* bare (110) face of tungsten, trichloro(cyclopentadienyl)hafnium adsorbed, 1.13 nm² cell: r2SCAN+rVV10 (remark: the adsorbed molecule has a nearly broken bond) shortest distance from the molecule's Hf to the surface's W 2.88 Å, shortest distance from the molecule's Cl to the surface's W 2.55 Å, elongation of the molecule's most stretched Hf-Cl bond on adsorption 20 %, net Bader charge of the adsorbed molecule -0.69 e